Computed values

Within r2SCAN shifted to the HSE06 gap, protoenstatite (magnesium metasilicate) is found to have an onset of direct absorption at 1 per μm of 7.16 eV, a calculated onset above band gap of 0.52 eV, an onset of direct absorption at 10 per μm of 8.21 eV, a direct absorption at 589 nm of 0.00 per μm and an efficiency of an ideal solar cell 0.5 μm thick by direct absorption of 0.0 %.
BaSn(PO4)2 (P-3) was studied in r2SCAN shifted to the HSE06 gap, where its onset of direct absorption at 1 per μm equals 6.61 eV, its calculated onset above band gap equals 0.65 eV, its onset of direct absorption at 10 per μm equals 7.12 eV, its direct absorption at 589 nm equals 0.00 per μm and its efficiency of an ideal solar cell 0.5 μm thick by direct absorption equals 0.0 %.
triclinic Bi2O5S (P1, No. 1) was studied in r2SCAN shifted to the HSE06 gap + spin-orbit coupling, where its onset of direct absorption at 1 per μm equals 3.30 eV, its calculated onset above band gap equals 0.71 eV, its onset of direct absorption at 10 per μm equals 3.51 eV, its direct absorption at 589 nm equals 0.00 per μm and its efficiency of an ideal solar cell 0.5 μm thick by direct absorption equals 1.7 %.
ScIn2F5 (C2/c) was studied in r2SCAN shifted to the HSE06 gap, where its onset of direct absorption at 1 per μm equals 3.40 eV, its calculated onset above band gap equals 0.64 eV, its onset of direct absorption at 10 per μm equals 3.48 eV, its direct absorption at 589 nm equals 0.00 per μm and its efficiency of an ideal solar cell 0.5 μm thick by direct absorption equals 1.4 %.
CsSrScBr6 (P-31c) was studied in r2SCAN+rVV10 shifted to the HSE06 gap, where its onset of direct absorption at 1 per μm equals 4.97 eV, its calculated onset above band gap equals 0.00 eV, its onset of direct absorption at 10 per μm equals 5.02 eV, its direct absorption at 589 nm equals 0.00 per μm and its efficiency of an ideal solar cell 0.5 μm thick by direct absorption equals 0.0 %.
HgCdZnF6 (P-31c) was studied in r2SCAN shifted to the HSE06 gap, where its onset of direct absorption at 1 per μm equals 4.87 eV, its calculated onset above band gap equals 0.81 eV, its onset of direct absorption at 10 per μm equals 5.96 eV, its direct absorption at 589 nm equals 0.00 per μm and its efficiency of an ideal solar cell 0.5 μm thick by direct absorption equals 0.0 %.
Within r2SCAN shifted to the HSE06 gap, hexagonal Na6O4Zn (P63mc, No. 186) is found to have an onset of direct absorption at 1 per μm of 3.22 eV, a calculated onset above band gap of 0.05 eV, an onset of direct absorption at 10 per μm of 3.72 eV, a direct absorption at 589 nm of 0.00 per μm and an efficiency of an ideal solar cell 0.5 μm thick by direct absorption of 2.7 %.
Within r2SCAN+rVV10 shifted to the HSE06 gap, monoclinic C10H7BF2 (P21/c, No. 14) is found to have an onset of direct absorption at 1 per μm of 3.31 eV, a calculated onset above band gap of 0.01 eV, an onset of direct absorption at 10 per μm of 3.61 eV, a direct absorption at 589 nm of 0.00 per μm and an efficiency of an ideal solar cell 0.5 μm thick by direct absorption of 2.2 %.
Within r2SCAN+rVV10 shifted to the HSE06 gap, monoclinic AtCl5Rb6 (C2/m, No. 12) is found to have an onset of direct absorption at 1 per μm of 5.06 eV, a calculated onset above band gap of 0.08 eV, an onset of direct absorption at 10 per μm of 6.21 eV, a direct absorption at 589 nm of 0.00 per μm and an efficiency of an ideal solar cell 0.5 μm thick by direct absorption of 0.0 %.
Within r2SCAN+rVV10 shifted to the HSE06 gap, monoclinic CrO3 (chromium trioxide) (C2/c, No. 15) is found to have an onset of direct absorption at 1 per μm of 3.80 eV, a calculated onset above band gap of 0.03 eV, an onset of direct absorption at 10 per μm of 3.91 eV, a direct absorption at 589 nm of 0.00 per μm and an efficiency of an ideal solar cell 0.5 μm thick by direct absorption of 0.3 %.
Within r2SCAN shifted to the HSE06 gap, monoclinic AmCs3F7 (Cm, No. 8) is found to have an onset of direct absorption at 1 per μm of 3.55 eV, a calculated onset above band gap of 0.02 eV, an onset of direct absorption at 10 per μm of 4.92 eV, a direct absorption at 589 nm of 0.00 per μm and an efficiency of an ideal solar cell 0.5 μm thick by direct absorption of 0.4 %.
Within r2SCAN shifted to the HSE06 gap + spin-orbit coupling, magnetoplumbite-type lead hexaaluminate is found to have an onset of direct absorption at 1 per μm of 5.25 eV, a calculated onset above band gap of 0.11 eV, an onset of direct absorption at 10 per μm of 5.25 eV, a direct absorption at 589 nm of 0.00 per μm and an efficiency of an ideal solar cell 0.5 μm thick by direct absorption of 0.0 %.
Within r2SCAN+U shifted to the HSE06 gap, Na5NiO2(CO3) (Pmm2) is found to have an onset of direct absorption at 1 per μm of 3.52 eV, a calculated onset above band gap of 0.66 eV, an onset of direct absorption at 10 per μm of 3.80 eV, a direct absorption at 589 nm of 0.00 per μm and an efficiency of an ideal solar cell 0.5 μm thick by direct absorption of 2.0 %.
Within r2SCAN shifted to the HSE06 gap, hexagonal Sr(OH)Cl (strontium hydroxychloride) (P63mc, No. 186) is found to have an onset of direct absorption at 1 per μm of 6.60 eV, a calculated onset above band gap of 0.02 eV, an onset of direct absorption at 10 per μm of 7.53 eV, a direct absorption at 589 nm of 0.00 per μm and an efficiency of an ideal solar cell 0.5 μm thick by direct absorption of 0.0 %.
Within r2SCAN+rVV10 shifted to the HSE06 gap, Cs4(SH)2Se (I4/mmm) is found to have an onset of direct absorption at 1 per μm of 3.13 eV, a calculated onset above band gap of 0.24 eV, an onset of direct absorption at 10 per μm of 3.38 eV, a direct absorption at 589 nm of 0.00 per μm and an efficiency of an ideal solar cell 0.5 μm thick by direct absorption of 2.9 %.
pseudowollastonite (CaSiO3) (C2/c) was studied in r2SCAN shifted to the HSE06 gap, where its onset of direct absorption at 1 per μm equals 7.25 eV, its calculated onset above band gap equals 0.71 eV, its onset of direct absorption at 10 per μm equals 8.05 eV, its direct absorption at 589 nm equals 0.00 per μm and its efficiency of an ideal solar cell 0.5 μm thick by direct absorption equals 0.0 %.